[DFT-HSE06] diamond cubic Si (space group Fd-3m), Cd on Si's site, net spin 3 μB at charge +1 and 2 μB at charge 0 (remark: the spin is unsure; such barriers missed their lab check, and real ones can be far lower): Marcus capture barrier (electron capture at charge +1) = 1.38 eV, Marcus capture barrier (hole capture at charge 0) = 0.01 eV
[DFT-HSE06] wurtzite AlN, complex of an interstitial H atom and substitutional Ca on the Al site, total magnetization (μB): 1 for q = +1, 0 for q = 0 (remark: the carrier changes its orbital on the way; such barriers missed their lab check, and real ones can be far lower): Marcus capture barrier (hole capture at charge 0) = 0.02 eV
[DFT-HSE06] monoclinic Ga2O3, substitutional Se on the O site, O site with 3 Ga ligands, mean bond length 1.91 Å, net spin moment 1 μB when the charge is +1 and 0 μB when it is 0 (remark: one charge is never the lowest (negative U); the host also self-traps holes; such barriers missed their lab check, and real ones can be far lower): Marcus capture barrier (hole capture at charge 0) = 0.04 eV
[HISS] α-quartz SiO2 (space group P3221, no. 154), complex of an interstitial F atom and substitutional N on the O site, total magnetization (μB): 1 for q = -1, 0 for q = -2 (remark: it has rearranged away from the named sites; the pair isn't bound at some charges; other motions may carry the capture; one vibration describes it poorly; such barriers missed their lab check, and real ones can be far lower): Marcus capture barrier (hole capture at charge -2) = 1.43 eV
[DD-r2SCAN] m-HfO2, complex of a native O interstitial and an interstitial H atom, M_tot = 1 μ_B at q = +2, M_tot = 0 μ_B at q = +1, metastable state at q = +1 (remark: the pair isn't bound at some charges; one vibration describes it poorly; one charge is only metastable; from an extrapolated curve; such barriers missed their lab check, and real ones can be far lower): Marcus capture barrier (electron capture at charge +2) = 2.20 eV